{"formula": "AlMe3 adsorbed on bare Pt(111)", "case": "coverage 0.94 per nm², intact", "xc": "RPA@PBEsol//r2SCAN+rVV10", "remark": "not checked against measurements; counts from the monomer, though the vapour can be largely dimers; at best metastable, as a reacted form is lower in r2SCAN+rVV10", "adsorption energy, defined as E(adsorbate/surface) − E(surface) − E(free adsorbate) [eV]": -0.36}
{"formula": "Ti_Si defect in the topmost plane of the Si-terminated (10-12) surface of NbSi₂", "xc": "BEEF-vdW on rescaled rev-vdW-DF2 geometries", "remark": "the same calculation in rev-vdW-DF2 missed its lab check on pure metals", "substitutional formation energy E_form (Ti supplied by solid titanium, Si removed to solid silicon) [eV]": 1.16, "E_segr from a like site at 4.1 Å depth to this site (negative if exothermic) [eV]": 0.16}
{"formula": "2×1-reconstructed Si(100) with both atoms of each dimer terminated by one H apiece", "case": "SiHCl3 adsorbed, surface cell area 1.18 nm², p = 10 Pa", "xc": "transition-state theory on rev-vdW-DF2//r2SCAN+rVV10", "remark": "not checked against measurements", "log10 θ_eq of the intact molecule at 250 °C, neglecting reactions": -9.7}
{"formula": "Si adatom on the mixed Rh–Si termination of B20-phase RhSi(100)", "case": "bulk-truncated surface, most stable termination", "xc": "RPBE", "remark": "the same calculation in r2SCAN missed its lab check on pure metals' adatoms", "migration energy along the faster of two perpendicular surface directions [eV]": 0.42, "activation energy of diffusion, formation plus migration (along the faster of two perpendicular surface axes, stoichiometric crystal at 300 °C) [eV]": 1.50, "migration energy barrier ΔE_m for the slower of two perpendicular axes in the surface plane [eV]": 0.55, "activation energy of diffusion, formation plus migration (along the slower of two perpendicular surface axes, stoichiometric crystal at 300 °C) [eV]": 1.63, "migration barrier counted from the lowest metastable state on its path (along the slower of two perpendicular surface axes) [eV]": 0.41}